First-principles data

crystal, symmetry, system, method, remark, result
(010) ZrCa2O4 surface, Pbam, 14.7 Å film, HSE06, -, theoretical smallest direct gap 4.674 eV
Pb3Sn2S2Te3, Cm, "(010) surface, 4.4 Å film", HSE06, -, E_vac − E_VBM 4.95 eV
Pd5CrTe, P4/mmm, "phosphorus replacing tellurium, 1 in 4", r²SCAN, not the ground state, density of electronic states g(E) within roughly 0.4 eV on either side of the Fermi level 0.711 states/eV per atom; degree of spin polarisation around EF 61.91 %; net magnetic moment of the simulation cell (spin only) 15.59 μB; largest local magnetic moment (spin contribution) 3.676 μB
CoScCs2Br6, P-3m1, -, PBEsol, without LO-TO splitting, ω_max(Γ) 241 1/cm
Bi4Ta2O11, P-1, "S substituting for O (site 4 of 11), 1 in 22", DD-r2SCANH, -, theoretical width of the largest electronic gap close to EF 4.167 eV; theoretical E_gap (HOMO-LUMO) 4.167 eV
(010) AuLaS2 surface, C2/m, 4.6 Å film, PBEsol+D3(BJ), -, CBM depth below vacuum 3.19 eV
Sn2VTiS8, C2/m, "neutral tin self-interstitial, 24-atom cell, from the pure elements", PBEsol, -, energy of formation -0.73 eV
Pd14ZnAs, Amm2, "neutral Zn-on-Pd antisite (site 2 of 7), 32-atom cell", r²SCAN, -, density of electronic states g(E) within roughly 0.4 eV on either side of the Fermi level 0.960 states/eV per atom